DFT results

AlNbF8 (Amm2) was studied in N12, where its average high-frequency dielectric constant equals 2.065 and its direction-averaged n(0) equals 1.437.
Within DFT (r2SCAN), CaCoIn (Pnma) (on the lattice of CaRhIn) is found to have a bulk elastic modulus of 57 GPa.
Within DFT (r2SCAN), In4AlP4As (R3m) is found to have a volume per atom of 25 Å^3/atom.
LuAlCl6 (C2) was studied in PET-OMAD-S+D3(BJ) (machine-learned potential), where its ΔEf equals -1.9 eV per atom.
Within DFT (LDA), GaAl2Sb3 (P3m1) (P3m1 order with 17% unlike pairs) (remark: doubtful: it includes the strain energy of another functional's geometry) is found to have a ΔEf of -0.1 eV per atom.
Within DFT (r2SCAN), Sc8MnCu2 (C2/m) is found to have a theoretical electronic band gap of 0.0 eV.
GeC2N4 (Pn-3m) was studied in PET-OMat-S (machine-learned potential), where its volume per atom equals 24 Å^3/atom.
Within DFT (LDA), Fe2Ni (P-3m1) (-3% biaxial strain in the (11-20) plane) is found to have a DOS near EF (about ±0.2 eV) of 1.476 states/eV per atom, an average Fermi velocity of 2.453 10⁵ m/s, a spin polarization around the Fermi energy of -26.07 % and a largest on-site spin moment of 2.150 Bohr magnetons.
Within DFT (LDA), InBAl2N4 (P3m1) is found to have a volume per atom of 10 Å^3/atom.
Na3Mn2BiO6 (C2) was studied in DFT (PBEsol), where its largest on-site spin moment equals 3.467 Bohr magnetons.
Within optB88-vdW, WPt4Ag3 (I4/mmm) is found to have a DOS near EF (about ±0.2 eV) of 0.574 states/eV per atom.
Zn6Hg2S6TeSe (Imm2) (+1.6% biaxial strain in the (001) plane) was studied in MS-B86bl, where its theoretical electronic band gap equals 0.9 eV.
CaMgC2N4 (R-3m) was studied in GW (G0W0 from r2SCAN), where its theoretical electronic band gap equals 5.9 eV.
Hf2Ni2AlAs (I-42d) (+2% uniaxial strain along [001]) was studied in hybrid DFT (HSE06) (remark: doubtful), where its harmonic average of the effective mass of holes over crystal directions equals 0.669 m₀.
Ta3Cr5 (Cmmm) (+3% uniaxial strain along [010]) was studied in PET-OMAD-S (machine-learned potential), where its volume per atom equals 14 Å^3/atom.
Within DFT (r2SCAN), UCo2Ni2In (P-4m2) is found to have a volume per atom of 14 Å^3/atom.